Calculated properties

DFT-PBE gives LuAuSn (F-43m, #216) (pressurized to 2 GPa) a DOS near EF (about ±0.2 eV) of 0.076 states/eV per atom.